r²SCAN gives substitutional Au on the Ag site (site 2 of 4) in AgAl in Fmm2 (1/12 substitution) a lattice constant a of 5.631 Å, a b-axis length of 5.640 Å, a lattice parameter c of 24.82 Å, a ⟨d⟩ from the doped site to its 12 NNs of 2.859 Å and a volume change per atom of -0.238 %.
GGA-PBEsol predicts that Be6NiO8 in Fm-3m has a volume of 6.6 Å³ per atom.
AM05 predicts that a neutral C self-interstitial in disilicon carbide in P2/m (24-site supercell, μ_Si at the Si-rich limit) (remark: doubtful: it includes the strain energy of another functional's geometry) has a ΔEf of 1.40 eV.
HSE gives a neutral Pb antisite on the Zn site in Pb3Zn2S5 in C2/m (30-atom simulation cell, with respect to the elemental phases) (remark: doubtful: it includes the strain energy of another functional's geometry) a ΔEf of 0.27 eV.
SevenNet-0 (machine-learned potential) predicts that La2Zn3Ga2 in C2/m has a G_Hill of 16.25 GPa, a Young's modulus E in the Hill approximation of 44.74 GPa, an isotropic Poisson ratio (VRH) of 0.377, a longitudinal wave velocity of the polycrystalline aggregate of 3.512 km s⁻¹, a transverse wave speed cT in a polycrystalline solid of 1.561 km s⁻¹ and a Debye temperature from elastic wave velocities of 187.7 K.
GGA-PBEsol gives the (10-10) surface of Li3NdBi2 in P-3m1 (8.1 Å film) a net magnetic moment μ of 0.54 μ_B/atom.
r²SCAN+SOC gives a (1 0 0) slab of LaAg2Zn2 in I4/mmm (8.5 Å slab) a workfunction of 3.52 eV.
GGA-PBEsol predicts that a (1 0 1) slab of La3Cr2N6 in I4/mmm (3.7 Å slab) (remark: doubtful) has a highest spin moment of any atom of 1.173 μ_B.
PET-MAD-S 1.6 (machine-learned potential) gives AgPSe in Pnma an E_form of -0.09 eV per atom.
r²SCAN predicts that a (1 1 0) slab of Heusler alloy TiRu2Ge (8.5 Å slab) has a workfunction of 4.34 eV.
TM predicts that a neutral Ti vacancy defect (next to 7 Rh and 1 Ti) in Ti4Rh3 in R-3 (28 atoms/cell) has a DOS near EF (about ±0.4 eV) of 1.006 states/eV per atom.
GGA-PBEsol predicts that substitutional Al on the Zn site in ordered Mg0.25Cd0.25Zn0.5O in Pmm2 (1/8 substitution) (remark: doubtful) has a substitution energy E_sub of -3.36 eV.